First-principles data

Sr2Pt4In3 (Cmce) / r²SCAN / CIE L*: 78 / CIE 1976 a* coordinate: 4 / b* value: 5 / colour coordinate C* (CIELAB): 7